Simulation summary

When a C atom (bonded to 2 O and C, and to Si of the surface) of intact adsorbed CF3COOH on clean (001)-oriented C54 TiSi2 surface (coverage 0.64 per nm²) is calculated with RPBE ΔSCF on r2SCAN+rVV10 geometries (remark: its lab check passed, but had no case like this; the thin slab distorts; the surface is metastable, as it has a lower form), the C 1s BE (vs. EF, one-point calibration to experiment) is 287.58 eV.
When the metathesis reaction MoO2Cl2 + AlI3 → MoO2ClI + AlClI2 in the gas phase is calculated with ωB97X-D3(BJ), the new Mo–I bond length in the first product is 2.57 Å, the MBO(Mo–I) for the new bond in the first product is 1.12 and the Hirshfeld charge q(Mo) in the first product is 0.82 e.
When aqueous-phase [WO(OH)2(H2O)3]2+ (octahedral, singlet) is calculated with ωB97M-V/SMD//B3LYP-D4 with 12 explicit outer waters, the mean IAO-derived total charge carried by the outer-shell waters is 0.87 e.
When a gain peak (mostly the antisymmetric N-H stretch of hydrogen-bonded NH2 bonded to Si) in the infrared difference spectrum (after less before, reacting groups only, field normal to the surface, 20 cm-1 line width) of the step N-H* + Hf(NEtMe)4 → N-Hf(NEtMe)3* + HNEtMe on β-Si3N4(0001) covered with NH2 (6.0 nm⁻²) and NH (6.0 nm⁻²) (1.5 nm² cell) is calculated with r2SCAN+rVV10 (remark: not checked against measurements; the product may have lower forms), the integrated absorption intensity A gained per cell, as for one IR line of equal height is 18 km/mol.
When off-center Ti on Si's site in ZrSi2 (space group Cmcm) (the 4c Si site whose nearest neighbor is Si at 2.39 Å) is calculated with r2SCAN + defect scattering theory (remark: not checked against measurements), the average residual resistivity per at.% over crystal directions, dilute limit is 22.9 μΩ cm per at.%, the residual resistivity increase per at.% of defects along [100], dilute limit is 18.3 μΩ cm per at.%, the dilute-limit defect resistivity per at.% for current along b is 33.4 μΩ cm per at.% and the out-of-plane (c-axis) residual resistivity per at.%, dilute limit is 16.9 μΩ cm per at.%.
When the aqueous cleavage of the Si-N bond of Si(SiH3)(NH2)2-NHSiH3 (a cluster model of silicon-rich nitride) by water (3 further explicit waters, in pure water, associative path) is calculated with ωB97M-V/SMD//B3LYP-D4 (remark: this method missed its lab check), the reactant-complex free energy at 25 °C, referenced to the free reactants is 16.3 kJ mol⁻¹, the G(TS1) − G(separated reactants) for Si–O formation at 25 °C is 73.4 kJ mol⁻¹, the relative Gibbs energy of intermediate 1 (adduct, 25 °C, separated reactants = 0) is -8.8 kJ mol⁻¹, the Gibbs free energy of the second transition state (H transfer) relative to the separated reactants at 25 °C is 36.9 kJ mol⁻¹, the ΔG of the second intermediate vs. separated reactants (adduct, 25 °C) is 32.4 kJ mol⁻¹ and the G_rel of the 3rd intermediate (adduct, T = 25 °C, zero at isolated reactants) is 13.5 kJ mol⁻¹.
We ran optB88-vdW//rev-vdW-DF2 on adsorbed CO on Rh(211) (remark: the same calculation in rev-vdW-DF2 missed its lab check) and found that its E_ads (negative if bound) is -2.11 eV and its energy of formation from CH4(g), H2O(g) and H2(g) is 0.52 eV.
When an O atom (bonded to 3 In at 2.06 to 2.13 Å) in non-crystalline In–Ga–Zn oxide with [In]:[Ga]:[Zn] = 5:1:3 (defect-free, quenched sample 2) is calculated with HSE06 on r2SCAN geometries (remark: such values missed their lab check; a learned potential made the glass), the nuclear quadrupole coupling constant C_Q of ¹⁷O is 6.66 MHz.
When the gas-phase reaction ZnI2 + H2S → ZnI(SH) + HI is calculated with PBE0-D3(BJ), the imaginary frequency of the transition state (absolute value) is 118 cm⁻¹, the r‡(S···H), breaking is 2.006 Å, the r‡(Zn···I), breaking is 2.962 Å, the interatomic distance between iodine and hydrogen in the transition state, for the bond that forms is 1.724 Å and the interatomic distance between zinc and sulfur in the transition state, for the bond that forms is 2.231 Å.
We ran r2SCAN+rVV10 on a free-standing Hf0.5Zr0.5O2 slab (parent phase: polar orthorhombic Pca21, orientation: (111), cation layers: 5) (polar axis c, Hf and Zr in alternate planes, with 2 H2O taken up on each face per 45 Å² cell) (remark: not checked against measurements) and found that its fraction of the bulk polar displacement present at the slab centre, along the bulk polar direction is 78 %, its magnitude of the cation off-centring relative to the anions, parallel to the surface, at the centre of the film is 0.226 Å and its mid-slab polar offset of cations from anions in the direction of the positive surface is 0.069 Å.
When planar-constrained hexagonal h-GaN with 8.33% of the cations replaced by Zn and 4.17% by Nb (stress-free, one quasi-random Ga42Zn4Nb2N48 cell) is calculated with r2SCAN+rVV10, the effective coordination number of nitrogen is 3.5 and the d_mean(N), bond length is 1.944 Å.
When Mn on W's site in WC (space group P-6m2) is calculated with RPBE on r2SCAN geometries (remark: not checked against measurements), the dissolution energy of Mn with elemental bulk Mn and W as reference states is 1.10 eV.
When polar o-HfO2 with 3.12% of the cations replaced by Ca and 1.56% of the O sites left vacant as compensation (clamped to the polar phase's (111) plane at +1% biaxial strain, in its own lowest orientation, one quasi-random Hf31CaO63 cell) is calculated with r2SCAN+rVV10, the effective coordination number of calcium is 5.9, the d_mean(Ca), bond length is 2.303 Å, the effective coordination number of hafnium is 6.6, the d_mean(Hf), bond length is 2.134 Å, the effective coordination number of oxygen is 3.4 and the d_mean(O), bond length is 2.136 Å.
When a Ga atom (bonded to 5 O and 1 H; to 4 O without the defect; 2.14 Å from the defect) at interstitial H (charge -1; as H on metal; nearest metals In at 1.8 Å, Ga at 2.1 Å, Ga at 2.6 Å, Ga at 2.8 Å and Ga at 2.8 Å) in a-InGaZnO4 obtained at a quenching rate of 3 K ps⁻¹ is calculated with DFT (r2SCAN) (remark: such values missed their lab check; a learned potential made the glass; usually not the lowest form at this charge; includes a lasting rearrangement of the glass), the C_Q(⁷¹Ga) is 14.1 MHz and the quadrupole asymmetry parameter η is 0.33.
When 6-atom W cluster on the clean buckled-dimer Si(100)-p(2×2) surface is calculated with r2SCAN+rVV10 (remark: this method missed its lab check; reactions weren't searched for, so a lower one may exist), the energy of a surface-bond-breaking form relative to the ground-state intact form is -0.52 eV.
We ran HISS + one-dimensional multiphonon theory with HSE06 coupling on a Be substitutional on In (Be_In) in cubic diindium trioxide (on the In site with 6 O neighbours at a mean 2.19 Å, net spin 1 μB at charge 0 and 0 μB at charge -1) (remark: the same atoms are lower as another defect; such values missed their lab check badly, and real capture can be far faster) and found that its electron capture cross-section σn at room temperature via direct multiphonon emission, defect charge q = 0 before capture is 1.6e-18 cm².
We ran ωB97M(2) with measured sublimation enthalpies and rev-vdW-DF2's formation energy of the solid on the reaction 2 Co(CH2CHCH2)(CO)3(g) + SiH2Cl2(g) → Co2Si(s) + C2H4(g) + 2 C2H2(g) + 6 CO(g) + H2(g) + 2 HCl(g) (remark: the same calculation in ωB97M-V missed its lab check) and found that its 298 K reaction enthalpy is 11.74 eV.
When a N vacancy at the 180° domain wall on (10-10) in wurtzite AlN (the zigzag inversion boundary IDB*, at -2% biaxial strain across the polar axis, charge +1, one defect per 92 Å² of wall, wall moving held flat) is calculated with HSE06 on r2SCAN+rVV10 geometries (remark: not checked against measurements; uncorrected for its images' field, which can attract the wall), the domain-wall step barrier through the defect, easier direction is 3.230 eV, the energy barrier for the domain wall to step through the defect in the harder direction is 3.538 eV, the highest overall energy barrier for domain-wall motion past the defect in the easier direction is 4.043 eV and the overall energy barrier for the domain wall to pass the defect, harder direction is 4.049 eV.
We ran DFT (r2SCAN) on a Ga atom (bonded to 5 O; 3.10 Å from the defect) at interstitial H (charge -1; as H on metal; nearest metals Ga at 1.7 Å, In at 2.3 Å, Ga at 2.5 Å, In at 2.8 Å and In at 3.1 Å) in amorphous In-Ga mixed oxide with a molar In-to-Ga ratio of 1:5 (remark: such values missed their lab check; a learned potential made the glass; usually not the lowest form at this charge) and found that its C_Q(⁷¹Ga) is 11.0 MHz and its quadrupole asymmetry parameter η is 0.22.
When O_i in a-In-Ga-Zn-O (In:Ga:Zn = 1:4:1) (at a site where it rests at charge 0 as a peroxide ion, with O bonded to Ga at 1.89 Å, In at 2.11 Å, and O bonded to Ga at 1.94 Å, Zn at 2.10 Å) is calculated with hybrid DFT (HSE06) (remark: a learned potential made the glass; not checked against measurements, and a related check on crystals missed; one site in one model), the (0/2-) charge transition level above the VBM is 1.67 eV.
We ran binary-encounter-Bethe (BEB) theory on Hartree-Fock orbitals with an ωB97M-V threshold on gaseous ReOF2 (name: difluorooxorhenium) (remark: not checked against measurements; Hartree-Fock's electronic state may differ from DFT's) and found that its total EI cross section (10 eV) is 0.0106 Å², its total EI cross section (12 eV) is 0.160 Å², its total EI cross section (15 eV) is 0.513 Å², its total EI cross section (20 eV) is 1.44 Å², its total EI cross section (30 eV) is 3.66 Å² and its total EI cross section (50 eV) is 5.88 Å².
When [BiF2(H2O)5]⁺(aq) (distorted pentagonal bipyramidal, singlet) is calculated with B3LYP-D4/C-PCM with no outer waters, the shortest Bi–F bond distance is 2.136 Å, the d_max(Bi–F) is 2.153 Å, the length of the shortest Bi–OH₂ bond is 2.484 Å and the max. bismuth–water bond length r(Bi–Ow) is 2.721 Å.
We ran B2GP-PLYP-D3(BJ)//ωB97X-D3(BJ) on gaseous WF5(SH) (name: pentafluoro(sulfanyl)tungsten) (remark: not checked against measurements) and found that its vertical ionization energy is 10.97 eV, its adiabatic ionization energy is 9.98 eV, its EA_v is 2.71 eV, its adiabatic EA is 3.18 eV and its VDE of the anion is 3.59 eV.
We ran PBEsol + Landauer transport on interstitial O at the asymmetric 33.6° grain boundary (-2 -13 5)/(-3 -3 2) (Σ33) in bcc Mo (site ranked 76 of 90 from the most stable by a learned potential, 0.72 solute atoms per nm²) (remark: the same calculation in r2SCAN missed its lab check on pure metals' clean boundaries) and found that its ΔRA relative to the clean boundary is 0.077 fΩ m², its RA product is 0.890 fΩ m², its mean reflection coefficient for electrons arriving from the (-2 -13 5) grain is 53.1 %, its mean reflection coefficient for electrons arriving from the (-3 -3 2) grain is 52.3 % and its area-normalized Landauer conductance is 0.5929 ×10¹⁵ S/m².